CH3SiNO (space group Pnma) (under biaxial strain of +2% in the (001) plane, other dimensions fixed) was studied in RS-DDH, where its calculated energy band gap equals 9.4 eV.
Within SCAN+rVV10, ReB3 (space group R-3m) (+3% biaxial strain in the (0001) plane, other dimensions held) is found to have a calculated energy band gap of 0.0 eV.